When C4O6 [P21/c] is calculated with evGW0@r²SCAN, the theoretical minimum vertical band gap is 6.643 eV.

We ran rVV10 on MgTaVO2F8 [Cm] and found that its theoretical minimum vertical band gap is 2.138 eV.

When Ti$_{3}$Mo$_{2}$ [R-3m, No. 166] is calculated with hybrid DFT (HSE06), the compression modulus is 166 GPa.

We ran MACE-MPA-0 (machine-learned potential) on W2CrFe [Fm-3m] (on the lattice of Ta2CrFe) and found that its lowest zone-center optical phonon frequency (negative if imaginary) is 120.3 cm^-1.

When Cs2PbS2O8 [R-3m] is calculated with RS-DDH, the theoretical bandgap is 7.36 eV.

When GaSbO$_{4}$ [C2/m, No. 12] (on the lattice of ScSbO4) is calculated with DFT (r2SCAN), the lowest zone-center optical phonon frequency (negative if imaginary) is 80.95 cm^-1, the mean clamped-ion dielectric constant is 4.138 and the static refractive index n(0) averaged over directions is 2.034.

When LaPdSi [P-6m2, No. 187] (+1.2% uniaxial strain along [1-100]) is calculated with PET-MAD-S 1.6 (machine-learned potential) (remark: without LO-TO splitting), the top zone-centre optical mode is 271 cm^-1.

When ordered In$_{0.75}$Ga$_{0.25}$Bi [I-42m, No. 121] is calculated with DFT (r2SCAN) (remark: doubtful: two programs disagree under PBEsol; metallic, and in good metals electrons carry most of the heat; the lattice part leaves out scattering by electrons, so may be too high), the average lattice thermal conductivity at 300 K is 6.585 W/(m·K), the lattice thermal conductivity κ$_{⊥}$ (normal to c) at 300 K is 6.883 W/(m·K), the lattice thermal conductivity in the c direction at 300 K is 5.990 W/(m·K) and the average lattice thermal conductivity of the isotopically pure crystal at 300 K is 6.590 W/(m·K).

We ran DFT (PBEsol) on ordered Hf$_{0.5}$Zr$_{1.5}$N$_{2}$Se [Cm, No. 8] and found that its theoretical bandgap is 0.33 eV.

When BaNb2O6 [C2/m] (-1.6% uniaxial strain along [001]) is calculated with DFT (r2SCAN) (remark: without LO-TO splitting), the top zone-centre optical mode is 854 cm^-1.

When GaN (+1% biaxial strain in the (11-20) plane) is calculated with AM05, the theoretical minimum vertical band gap is 1.841 eV. In experiments on unstrained GaN (2H, P63mc), the band gap is 3.44 eV (direct).

We ran hybrid DFT (HSE06) on ZrTa$_{2}$C [C2/m, No. 12] and found that its theoretical bandgap is 0.00 eV.